With DFT-PBEsol, we obtain for Tl2SeI4(101) in I4/mmm, #139 (17.6 Å thick layer) an E_vac − E_CBM of 4.10 eV.
With DFT-r2SCAN, we obtain for the (100) surface of YScIn2N4 in I-4m2 (11.8 Å film) an E_vac − E_CBM of 2.80 eV.
Calculations on the (11-20) surface of Cs2KI3 in P-3m1 (10.5 Å film) with HSE12s yield an E_vac − E_CBM of 1.52 eV.
Calculations on the (11-20) surface plane of cesium strontium bromide (CsSrBr3) in R3c, #161 (8.4 Å thick layer) with HSEsol yield an E_vac − E_CBM of 2.00 eV.
With TASK, we obtain for SrBe2PAs(100) in I4mm, #107 (5.6 Å thick layer) (remark: doubtful: the cells may differ in a second way, such as a distortion that only some of them made, so their differences needn't come from the stated change) an E_vac − E_CBM of 3.08 eV.
Calculations on neutral antisite Pt on the S sublattice (Pt_S) in a sheet of platinum sulfide (PtS2) (supercell of 36 atoms) with mBEEF (remark: doubtful) yield an E_vac − E_CBM of 4.56 eV.
With DFT-PBEsol, we obtain for a (001) film of Sr2SbBr (about 10 Å thick ({100} on the underlying cubic axes)) an E_vac − E_CBM of 2.84 eV.
With DFT-PBEsol, we obtain for ordered SnS0.2Te0.8(11-20) in R-3m, #166 (4.4 Å thick layer) an E_vac − E_CBM of 3.74 eV.
Calculations on the (11-20) surface of LiTl2GaF6 in P-3m1 (11.7 Å film) with DFT-PBEsol yield an E_vac − E_CBM of 2.53 eV.
With SG4, we obtain for Pb3S2Se(010) in Immm, #71 (12.0 Å thick layer) an E_vac − E_CBM of 3.16 eV.
Calculations on the (100) surface of Mg3S2Se in Immm (3.7 Å film) with DFT-r2SCAN yield an E_vac − E_CBM of 3.08 eV.
With HISS, we obtain for the (010) surface of InGaPAs in Pmm2 (6.1 Å film) an E_vac − E_CBM of 4.67 eV.
With DFT (LDA), we obtain for the (100) surface plane of gallium oxide (GaO) in Immm, #71 (9.8 Å thick layer) an E_vac − E_CBM of 4.38 eV.
With r2SCAN-L, we obtain for cubic CeO2(111) (12.5 Å thick layer) an E_vac − E_CBM of 4.35 eV. As measured, CeO2 (Fm-3m) has an electron affinity of 4 eV (from conduction band minimum versus vacuum).
Calculations on a nanosheet of nickel tantalum fluoride (NiTa2F12) in P-1, #2 (2L) with DFT-HSE06 yield an E_vac − E_CBM of 3.97 eV.
With DFT-r2SCAN, we obtain for the (110) surface plane of iron fluoride (FeF2) in C2/m, #12 (3.7 Å thick layer) (remark: not the ground state) an E_vac − E_CBM of 4.75 eV.